DFT results

| Crystal | Symmetry | Functional | Remark | Result |
|---|---|---|---|---|
| CdMoTeO₆ | No. 113 | r2SCAN and r2SCAN+rVV10 | signs depend on the cell's orientation | r41 (electronic contribution) -1.20 pm/V; r63 (electronic contribution) -0.97 pm/V |
| MoO2F2 | Pmc21 | r2SCAN and r2SCAN+rVV10 | signs depend on the cell's orientation | r33 (electronic contribution) 5.78 pm/V; r13 (electronic contribution) 0.62 pm/V; r23 (electronic contribution) -0.15 pm/V; r51 (electronic contribution) 0.41 pm/V; r42 (electronic contribution) -0.15 pm/V |
| Ba₂HfTiO₆ | No. 99 | DFT (r2SCAN) | signs depend on the cell's orientation | r51 (electronic contribution) 0.81 pm/V; r33 (electronic contribution) 0.34 pm/V; r13 (electronic contribution) 0.76 pm/V |
| CdZnSe₂ | No. 8 | r2SCAN and r2SCAN+rVV10 | signs depend on the cell's orientation | r11 (electronic contribution) -2.76 pm/V; r42 (electronic contribution) 2.15 pm/V; r23 (electronic contribution) 2.18 pm/V; r31 (electronic contribution) 1.65 pm/V; r53 (electronic contribution) 1.68 pm/V; r33 (electronic contribution) -1.45 pm/V |
| chalcopyrite MgSiP₂ | - | DFT (r2SCAN) | signs depend on the cell's orientation | r63 (electronic contribution) -2.71 pm/V; r41 (electronic contribution) -2.61 pm/V |